[transition-state theory on ωB97M-V//r²SCAN+rVV10] H-covered Si(001)-2×1, reaction H* + H* → H2(g) (recombinative desorption; both atoms leave one Si atom) with both atoms from the first of two neighbouring top atoms that aren't dimerised (SiH-H and GeH-H), 2.36 nm² cell (remark: r2SCAN+rVV10 missed its lab check on barriers): log10 of the rate constant of crossing the barrier in s⁻¹ (400 °C) = -1.2, log10 of the rate constant of crossing the barrier in s⁻¹ (600 °C) = 2.2, log10 of the rate constant of crossing the barrier in s⁻¹ (800 °C) = 4.3, log10 of the rate constant of crossing the barrier in s⁻¹ (1000 °C) = 5.8
[transition-state theory on rev-vdW-DF2//r²SCAN+rVV10] Nb(110) with 0.8 F/nm² on the terrace, etch step *Nb + *F → NbF(g) (the Nb is an adatom, and takes F from the terrace), A = 1.23 nm² per surface cell (remark: not checked against measurements; a higher saddle may lie on the way; its electronic state is in doubt; the products lie above the transition state): log10 of the rate constant of crossing the barrier in s⁻¹ (25 °C) = 4.9, log10 of the rate constant of crossing the barrier in s⁻¹ (250 °C) = 8.4, log10 of the rate constant of crossing the barrier in s⁻¹ (600 °C) = 10.2
[transition-state theory on rev-vdW-DF2//r²SCAN+rVV10] hydroxylated (1̄11) surface of monoclinic HfO₂, bearing 2.3 terminal and 2.3 bridging OH groups per square nanometre, reaction O-H* + O-Hf(NEtMe)3* → (O)2Hf(NEtMe)2* + HNEtMe (later ligand exchange; following O-H* + Hf(NEtMe)4 → O-Hf(NEtMe)3* + HNEtMe; the grafted Hf is bonded to two O of the surface), lateral cell area of 1.31 nm² (remark: r2SCAN+rVV10 missed its lab check on barriers; a higher saddle may lie on the way; the products lie above the transition state): log10 of the rate constant of crossing the barrier in s⁻¹ (100 °C) = 1.0, log10 of the rate constant of crossing the barrier in s⁻¹ (200 °C) = 3.6, log10 of the rate constant of crossing the barrier in s⁻¹ (300 °C) = 5.3, log10 of the rate constant of crossing the barrier in s⁻¹ (400 °C) = 6.6
[transition-state theory on HSE06-D3(BJ)//r²SCAN+rVV10] alpha-cristobalite SiO₂ (101) surface, single silanol coverage 4.9 /nm², reaction O-Hf(NEtMe)3* → O-Hf(NEtMe)(NMeCHMe)* + HNEtMe (hydrogen transfer between ligands; following O-H* + Hf(NEtMe)4 → O-Hf(NEtMe)3* + HNEtMe; the grafted Hf is bonded to one O and one OH of the surface), lateral cell area of 1.63 nm² (remark: not checked against measurements; the products lie above the transition state): log10 of the rate constant of crossing the barrier in s⁻¹ (100 °C) = -5.0, log10 of the rate constant of crossing the barrier in s⁻¹ (200 °C) = -1.2, log10 of the rate constant of crossing the barrier in s⁻¹ (300 °C) = 1.3, log10 of the rate constant of crossing the barrier in s⁻¹ (400 °C) = 3.1
[transition-state theory on HSE06-D3(BJ)//r²SCAN+rVV10] otherwise clean Si(001)-(2×1) with one subsurface Ge atom directly below the reaction site, reaction SiH2* → SiH* + H* (decomposition of an adsorbed fragment; the group's H moves to a surface Si atom that is bonded to its site) bridging neighbouring atoms of two dimers in one row (Si and Si), lateral cell area of 2.36 nm² (remark: r2SCAN+rVV10 missed its lab check on barriers; a state with two lone dangling bonds may have a lower, spin-polarized form): log10 of the rate constant of crossing the barrier in s⁻¹ (400 °C) = 5.7, log10 of the rate constant of crossing the barrier in s⁻¹ (600 °C) = 7.4, log10 of the rate constant of crossing the barrier in s⁻¹ (800 °C) = 8.5, log10 of the rate constant of crossing the barrier in s⁻¹ (1000 °C) = 9.2
[transition-state theory on ωB97M-V//r²SCAN+rVV10] AlN(10-10), with one NH2 on each top Al and one H on each top N, reaction N-H* + N-Hf(NH2)3* → (N)2Hf(NH2)2* + NH3 (condensation; following N-H* + HfCl4 → N-HfCl3* + HCl and then N-HfCl3* + NH3 → N-HfCl2(NH2)* + HCl and then N-HfCl2(NH2)* + NH3 → N-HfCl(NH2)2* + HCl and then N-HfCl(NH2)2* + NH3 → N-Hf(NH2)3* + HCl; the grafted Hf is bonded to one NH and one NH2 of the surface), 0.93 nm² cell (remark: not checked against measurements; the products lie above the transition state): log10 of the rate constant of crossing the barrier in s⁻¹ (100 °C) = 4.8, log10 of the rate constant of crossing the barrier in s⁻¹ (200 °C) = 6.3, log10 of the rate constant of crossing the barrier in s⁻¹ (300 °C) = 7.3, log10 of the rate constant of crossing the barrier in s⁻¹ (400 °C) = 8.1
[transition-state theory on RPBE//r²SCAN+rVV10] otherwise clean Ge(001)-2×1 with in-plane strain ε∥ = +1.5%, reaction H* + H* → H2(g) (recombinative desorption) at neighbouring atoms of two dimers in one row (Ge-H and Ge-H), lateral cell area of 2.64 nm² (remark: r2SCAN+rVV10 missed its lab check on barriers): log10 of the rate constant of crossing the barrier in s⁻¹ (300 °C) = 2.3, log10 of the rate constant of crossing the barrier in s⁻¹ (400 °C) = 3.9, log10 of the rate constant of crossing the barrier in s⁻¹ (500 °C) = 5.1
[transition-state theory on RPBE//r²SCAN+rVV10] Ru(0001) surface, no adsorbates or surface termination groups, reaction NH2* → NH* + H* (ligand's decomposition on a metal; following NH3 → NH2* + H), lateral cell area of 1.01 nm²: log10 of the rate constant of crossing the barrier in s⁻¹ (100 °C) = 4.3, log10 of the rate constant of crossing the barrier in s⁻¹ (200 °C) = 6.1, log10 of the rate constant of crossing the barrier in s⁻¹ (300 °C) = 7.3, log10 of the rate constant of crossing the barrier in s⁻¹ (400 °C) = 8.1
[transition-state theory on rev-vdW-DF2//r²SCAN+rVV10] Ge₀.₈₇₅Sn₀.₁₂₅(001)-(2×1) at the Ge in-plane lattice parameter (ε = −1.9%), otherwise clean, reaction H* + H* → H2(g) (recombinative desorption) at neighbouring atoms of two dimers in one row (Ge-H and Ge-H), lateral cell area of 2.56 nm² (remark: r2SCAN+rVV10 missed its lab check on barriers; a state with two lone dangling bonds may have a lower, spin-polarized form; one random arrangement of the alloy): log10 of the rate constant of crossing the barrier in s⁻¹ (300 °C) = 4.1, log10 of the rate constant of crossing the barrier in s⁻¹ (400 °C) = 5.4, log10 of the rate constant of crossing the barrier in s⁻¹ (500 °C) = 6.4
[transition-state theory on RPBE//r²SCAN+rVV10] clean (101̄0) surface of GaN, reaction Mg(C5H5)2(g) → MgC5H5* + C5H5* (dissociative adsorption; MgC5H5 goes to the N atom and C5H5 to the Ga atom) at two top atoms that surface each other across a trough (bare Ga and bare N), lateral cell area of 1.32 nm² (remark: r2SCAN+rVV10 missed its lab check on barriers; a higher saddle may lie on the way; a lower path may exist; crowded by its periodic images; the saddle covers only a later part of the step): log10 of the rate constant of crossing the barrier in s⁻¹ (from the start of the path, 700 °C) = 10.8, log10 of the rate constant of crossing the barrier in s⁻¹ (from the start of the path, 900 °C) = 11.2, log10 of the rate constant of crossing the barrier in s⁻¹ (from the start of the path, 1100 °C) = 11.5
[transition-state theory on RPBE//r²SCAN+rVV10] NH₂/NH-terminated β-Si₃N₄(0001) (6.0 NH₂/nm², 6.0 NH/nm²), etch step (*N)2(*NH)SnF + HF(g) + H2O(g) → (*N)2SnF2···*NH2 + H2O(g) (HF adding across the Sn-N back bond (to *NH), with H2O as the proton's relay; Sn in place of the reacting Si atom), 1.50 nm² slab model (remark: r2SCAN+rVV10 missed its lab check on barriers; a lower path may exist): log10 of the rate constant of crossing the barrier in s⁻¹ (from the adsorbed state, 25 °C) = -14.0, log10 of the rate constant of crossing the barrier in s⁻¹ (from the adsorbed state, 250 °C) = -3.0, log10 of the rate constant of crossing the barrier in s⁻¹ (from the adsorbed state, 600 °C) = 2.8
[transition-state theory on rev-vdW-DF2//r²SCAN+rVV10] clean GaN(11-20), reaction Ge (adatom) + Ga (top layer) → Ge (top layer) + Ga (adatom) (an adatom's exchange into the top layer), 1.14 nm² cell (remark: not checked against measurements): log10 of the rate constant of crossing the barrier in s⁻¹ (700 °C) = 7.7, log10 of the rate constant of crossing the barrier in s⁻¹ (900 °C) = 8.6, log10 of the rate constant of crossing the barrier in s⁻¹ (1100 °C) = 9.3